Calculated properties

the reaction CH3CH2I* → CH2CH2I* + H* on Rh(111) precovered with 1.9 acac per nm², 1.57 nm² cell, acac: acetylacetonate | harmonic transition-state theory on rev-vdW-DF2 (remark: this method missed its lab check on clean surfaces' barriers) | base-10 logarithm of the forward reaction rate constant in s⁻¹ at 200 °C 3.9 | base-10 logarithm of the forward reaction rate constant in s⁻¹ at 300 °C 5.3 | base-10 logarithm of the forward reaction rate constant in s⁻¹ at 400 °C 6.3
Si(111) surface with each topmost Si atom bonded to one H atom, etch step (*Si)3Si(CH3) + H2O(g) → (*Si)2Si(CH3)(OH) + *SiH (H2O breaking the Si-Si back bond), in-plane cell area of 1.15 nm² | transition-state theory on HSE06-D3(BJ)//r2SCAN+rVV10 with a CCSD(T) cluster correction (remark: r2SCAN+rVV10 missed its lab check on barriers) | log10 of the reaction rate per free site in s⁻¹ from the gas phase at 1 Torr and 25 °C -34.9 | log10 of the reaction rate per free site in s⁻¹ from the gas phase at 1 Torr and 250 °C -19.1 | log10 of the reaction rate per free site in s⁻¹ from the gas phase at 1 Torr and 600 °C -10.6 | log10 of the rate constant in s⁻¹ for reaction from the adsorbed state at 25 °C -28.8